Computed values

We ran DFT (r2SCAN) on PbPdAg$_2$O$_4$ [I-4m2, no. 119] (external pressure of 4.5 GPa) and found that its DOS within ~0.2 eV of E$_F$ is 0.398 states/eV per atom.
When Zn$_3$MgTe$_4$ [I-42m, no. 121] (+1.6% [110] uniaxial strain, lateral dimensions fixed) is calculated with PET-MAD-S 1.6 (machine-learned potential), the strain energy is 1.791 meV per atom and the σ$_{uniaxial}$ (tensile > 0) is 1.176 GPa.
When InVAs2I2 [Cm] is calculated with DFT (LDA), the maximum site-projected spin moment is 0.626 μ_B.
When NiAs-type MoN [P63/mmc] is calculated with PET-OMat-S (machine-learned potential) (remark: doubtful: it includes the strain energy of another functional's geometry), the formation energy per atom is -0.48 eV atom⁻¹. In the lab, MoN (phase not stated) shows a formation enthalpy of -17 kcal/mol, or -0.369 eV/atom.